DFT results

According to DFT-r2SCAN, Ga₃OsSc₄ [P4/mmm, No. 123] has a real part ε_1 of the complex permittivity for 633 nm light of 6.8 and an imaginary permittivity ε″ at 633 nm of 30.
At the DFT-r2SCAN level, Rh2Pd2Pt [Cmcm] shows a real part ε_1 of the complex permittivity for 633 nm light of -29 and an imaginary permittivity ε″ at 633 nm of 24.
At the DFT-r2SCAN level, Zn₂Ir₃Ba [P6/mmm, No. 191] shows a real part ε_1 of the complex permittivity for 633 nm light of -9.4 and an imaginary permittivity ε″ at 633 nm of 24.
According to DFT-r2SCAN, PtLaSi [P2₁3, No. 198] has a real part ε_1 of the complex permittivity for 633 nm light of 7.1 and an imaginary permittivity ε″ at 633 nm of 27.